Compound  Space group  Case  Theory  Remark  Result
TiSi3C4  Amm2  Hf substituting for Ti, 1 in 6  DFT (PBEsol)  doubtful: the cell isn't fully relaxed  energy of substitution 0.6 eV
Mg$_2$ZnO$_3$  P4/nmm  -  HSE12s  -  calculated bandgap energy 4.5 eV
YScCu  P31m  -  r2SCAN meta-GGA  -  cell parameter a 6.991 Å; c lattice constant 4.746 Å
KAgF$_4$  I4/mcm  substitutional Hg impurity at the Ag site, site fraction 1/4  PBEsol+SOC  -  total spin moment per cell 0.983 Bohr magnetons; largest atomic spin magnetic moment 0.312 Bohr magnetons; magnitude of the largest atomic orbital magnetic moment 0.058 Bohr magnetons
Zr$_2$Ag$_3$  I4/mmm  (110) surface, 9.5 Å slab  DFT (PBEsol)  -  DOS near E$_F$ (about ±0.2 eV) 0.769 states/eV per atom
AgNb$_3$O$_8$  Cm  substitutional As impurity at the O site (site 7 of 8), site fraction 1/24  DFT (PBEsol)  doubtful  total spin moment per cell 0.236 Bohr magnetons; largest atomic spin magnetic moment 0.029 Bohr magnetons
ZrMnGe  I4/mmm  (100) surface, 11.3 Å slab  r2SCAN meta-GGA  -  surface formation energy 2.0 J/m^2
Cu$_2$InGaSe$_2$Te$_2$  C2  (100) surface, 8.8 Å slab  HSE06 hybrid DFT  -  surface formation energy 0.6 J/m^2